Computed values

At the r²SCAN level, a (11$\bar{2}$0) slab of MgSc$_2$MnO$_6$ [R$\bar{3}$, no. 148] (10.5 Å slab) shows an E$_{surf}$ of 1.44 J/m². According to HSE, a (010) slab of TiTa$_2$Mo [Immm, no. 71] (6.9 Å slab) (remark: doubtful: it includes the strain energy of another functional's geometry) has an E$_{surf}$ of 2.51 J/m². According to PET-OMat-S (machine-learned potential), the (110) surface of TiFeCuAl [F-43m] (12.4 Å film) has an E$_{surf}$ of 1.81 J/m². According to r²SCAN, the (100) surface of Ta2VRu5 [Pbam] (5.3 Å film) has an E$_{surf}$ of 3.11 J/m². According to GGA-PBEsol, the (010) surface of W2Mo2Co [Cm] (6.3 Å film) has an E$_{surf}$ of 3.29 J/m². At the r²SCAN level, a (110) slab of Ti$_5$RuFe$_4$ [P4/mmm, no. 123] (4.2 Å slab) shows an E$_{surf}$ of 2.76 J/m². At the GGA-PBEsol level, a (100) slab of Co$_2$Ni [I4/mmm, no. 139] (6.1 Å slab) shows an E$_{surf}$ of 2.83 J/m². According to GGA-PBEsol, a (100) slab of KCeSe$_4$ [P4/nbm, no. 125] (9.4 Å slab) has an E$_{surf}$ of 0.55 J/m². At the HSE level, the (100) surface of GdNiO3 [Pnma] (5.5 Å film) (remark: doubtful: it includes the strain energy of another functional's geometry) shows an E$_{surf}$ of 1.07 J/m². According to BLYP, the (100) surface of BaAgSi [Immm] (8.9 Å film) (remark: doubtful: it includes the strain energy of another functional's geometry) has an E$_{surf}$ of 0.57 J/m². At the GGA-PBEsol level, the (100) surface of V5Al2 [C2/m] (4.6 Å film) shows an E$_{surf}$ of 2.49 J/m². According to DFT-LDA, the (10-10) surface of ZrTa2 [P63/mmc] (4.8 Å film) (remark: doubtful: it includes the strain energy of another functional's geometry) has an E$_{surf}$ of 2.42 J/m². At the GGA-PBEsol level, the (010) surface of Rb3Li2I5 [Immm] (12.2 Å film) shows an E$_{surf}$ of 0.11 J/m². According to MACE-MPA-0 (machine-learned potential), a (001) slab of PtSbSe [P2$_1$3, no. 198] (12.7 Å slab) has an E$_{surf}$ of 0.44 J/m². According to DFT-LDA, a (100) slab of RhNi [I4$_1$/amd, no. 141] (7.2 Å slab) (remark: doubtful: it includes the strain energy of another functional's geometry) has an E$_{surf}$ of 2.94 J/m². At the HSE level, a (100) slab of Ca$_2$Pd$_2$Cu [Fdd2, no. 43] (4.8 Å slab) (remark: doubtful: it includes the strain energy of another functional's geometry) shows an E$_{surf}$ of 0.98 J/m². According to HISS, a (110) slab of Cu$_2$ZrS$_3$ [C2/m, no. 12] (10.9 Å slab) (remark: doubtful: it includes the strain energy of another functional's geometry) has an E$_{surf}$ of 0.56 J/m². According to vdW-DF-C09, the (110) surface of Pd8Sn [I4/mmm] (11.7 Å film) has an E$_{surf}$ of 2.13 J/m². According to DFT-LDA, a (101) slab of C11b Ti$_2$Pd (14.7 Å slab) (remark: doubtful: it includes the strain energy of another functional's geometry) has an E$_{surf}$ of 2.38 J/m². At the r2SCAN+SOC level, a (001) slab of La$_5$RuTe$_4$ [I4/m, no. 87] (6.4 Å slab) (remark: doubtful: it includes the strain energy of another functional's geometry) shows an E$_{surf}$ of 0.46 J/m². According to HSE, the (001) surface of Ru5AuGa6 [Immm] (6.4 Å film) (remark: doubtful: it includes the strain energy of another functional's geometry) has an E$_{surf}$ of 2.05 J/m². According to r²SCAN, a (001) slab of V$_2$PtNi$_8$ [C2/m, no. 12] (10.8 Å slab) (remark: doubtful: it includes the strain energy of another functional's geometry) has an E$_{surf}$ of 2.75 J/m². According to r2SCAN+D3(BJ), a (100) slab of Cu$_8$In [I4/mmm, no. 139] (3.9 Å slab) has an E$_{surf}$ of 2.12 J/m². At the r²SCAN level, a (110) slab of YScPd$_2$ [P4/mmm, no. 123] (9.5 Å slab) shows an E$_{surf}$ of 1.12 J/m². At the HSE level, a (100) slab of TaNi$_4$Ga [C2/m, no. 12] (8.5 Å slab) (remark: doubtful: it includes the strain energy of another functional's geometry) shows an E$_{surf}$ of 1.94 J/m². At the MEAM (force field) level, the (11-20) surface of Mn2Fe4Ni [R-3m] (6.0 Å film) shows an E$_{surf}$ of 2.06 J/m². According to DFT-LDA, a (10$\bar{1}$0) slab of Sn$_3$BiTe$_4$ [R$\bar{3}$m, no. 166] (5.3 Å slab) (remark: doubtful: it includes the strain energy of another functional's geometry) has an E$_{surf}$ of 0.30 J/m². According to r2SCAN+rVV10, the (10-10) surface of CaMgSc2Zn4 [R-3m] (4.1 Å film) has an E$_{surf}$ of 1.30 J/m². At the PET-MAD-S 1.6+D3(BJ) (machine-learned potential) level, a (100) slab of ordered Hg$_{0.2}$Zn$_{0.8}$Te [I$\bar{4}$m2, no. 119] (4.4 Å slab) shows an E$_{surf}$ of 0.38 J/m². According to HSE, a (100) slab of ScHfAg [Pnma, no. 62] (9.5 Å slab) (remark: doubtful: it includes the strain energy of another functional's geometry) has an E$_{surf}$ of 1.57 J/m². According to rMS-RPBEl, a (10$\bar{1}$0) slab of Pd$_6$Ge$_2$As [P$\bar{6}$2m, no. 189] (5.9 Å slab) (remark: doubtful: it includes the strain energy of another functional's geometry) has an E$_{surf}$ of 1.36 J/m². At the r²SCAN level, a (010) slab of In$_2$Ga$_3$P$_2$Sb$_3$ [Cm, no. 8] (6.4 Å slab) shows an E$_{surf}$ of 0.58 J/m².